Simulation summary

r²SCAN+rVV10 gives C₁₃H₁₂BF₂N₃ (space group P-1) a mean Bader basin volume V_Bader of C of 10.3 Å³, a mean Bader basin volume V_Bader of H of 6.1 Å³, a mean Bader basin volume V_Bader of B of 1.2 Å³, a mean Bader basin volume V_Bader of N of 12.5 Å³ and a mean Bader basin volume V_Bader of F of 15.5 Å³.
DFT-r2SCAN gives ScMnGe (space group Pnma) a mean Bader basin volume V_Bader of Sc of 11.7 Å³, a mean Bader basin volume V_Bader of Mn of 15.6 Å³ and a mean Bader basin volume V_Bader of Ge of 25.0 Å³.